Calculated properties

Task: estimate the result of a mean-field microkinetic model on optB88-vdW//rev-vdW-DF2 (worse than guessing on published processes) for a thermal MoF$_5$–SiH$_4$ ALD cycle for MoSi$_2$ on the Mo/Si-terminated (110) face of tetragonal MoSi$_2$ (doses: 10 Pa for 2 s then 100 Pa for 10 s, with 5 s purges) (remark: this model missed its lab check; growth from the precursor alone may be false; some by-products' volatility is assumed; self-limited growth; the amount may depend on the film's assumed reach).
Answer: net Mo growth per cycle at 300 °C 6.3 atoms/nm², net Si growth per cycle at 300 °C 13 atoms/nm², net Mo growth per cycle at 400 °C 15 atoms/nm² and net Si growth per cycle at 400 °C 30 atoms/nm²

Task: estimate the result of a mean-field microkinetic model on r2SCAN+rVV10//rev-vdW-DF2 (worse than guessing on published processes) for thermal ALD of Mo₂N on Mo/N-terminated β-Mo₂N(001) from Mo(CO)₆, then (CH₃)₂NNH₂ (doses: 10 Pa for 2 s then 100 Pa for 10 s, with 5 s purges) (remark: this model missed its lab check; the model lacks some of a nitride's states, so a lack of growth may be false; growth from the precursor alone may be false; the model has no sink for the precursor's carbon, so any that stays limits growth; saturation is unsure, as dense layers rebuild the surface; no growth of Mo2N, with solid C favoured; that may be false, as this functional puts deposition too far uphill; the precursor alone deposits more if its residues can form a compound; not yet steady).
Answer: net Mo growth per cycle at 400 °C 0.028 atoms/nm² and net N growth per cycle at 400 °C 0.028 atoms/nm²